Within r²SCAN molecular dynamics, the recoil ejection of OH from the surface of rearranged form of bare monoclinic HfO2(001), then modified (added HCl: 0.9 per nm²) (single trajectory, recoil energy 7.646 eV, whole OH group kicked along the outward surface normal, 2 O–Hf bonds to the surface, group's O atom 0.94 Å below the topmost atom, 1.06 nm² cell, 0 K) is found to have a rise of the OH (at 5.94 fs) of 0.54 Å, a rise of the OH (at 12.77 fs) of 1.07 Å, a rise of the OH (at 21.07 fs) of 1.58 Å, a rise of the OH (at 30.07 fs) of 2.02 Å, a rise of the OH (at 43.57 fs) of 2.55 Å and a rise of the OH (at 57.02 fs) of 3.01 Å.